First-principles data

| formula | space group | case | method | result |
|---|---|---|---|---|
| Ti3Co3GeSi2 | P-6 | +1.5% uniaxial strain along [0001] | WC | DOS within ~0.2 eV of E_F 0.715 states/eV per atom |
| LuAuSi | P-6m2 | +1.5% uniaxial strain along [0001] | r2SCAN meta-GGA | DOS within ~0.2 eV of E_F 0.271 states/eV per atom |
| 1T-NbS2 | - | uniaxial strain ∥ [0001]: -0.5% | HSE06+D3(BJ) | DOS within ~0.2 eV of E_F 0.466 states/eV per atom; mean Fermi velocity ⟨v_F⟩ 6.020 10⁵ m/s |
| Sr2RhFeSi2 (strontium rhodium iron silicide) | P-4m2 | - | r2SCAN meta-GGA | DOS within ~0.2 eV of E_F 0.711 states/eV per atom |